Within PBEsol, Hf₂MoSi₆ (space group C222, no. 21) is found to have a DOS within ~0.2 eV of E_F of 0.241 states/eV per atom, an isotropic shear modulus μ (Hill approximation) of 129.2 GPa, an aggregate Young's modulus Y (VRH) of 308.2 GPa, a ν (Hill average) of 0.193, a speed of sound (longitudinal, polycrystalline) of 6.628 km s⁻¹ and a polycrystalline transverse sound velocity of 4.088 km s⁻¹.
Within optB88-vdW+U, Sr4AgAs (space group P2/m) (on the lattice of Ba4AgAs) is found to have a DOS within ~0.2 eV of E_F of 0.764 states/eV per atom.